Computed values

compound	space group	method	result
Si2Ta3	No. 127	r²SCAN	volume 16 Å³ per atom
C20H14ClNO4	P-1	r²SCAN+rVV10	hole mass (along b) 5.1 m_e; hole mass (at 4° from the normal to the bc plane) 36 m_e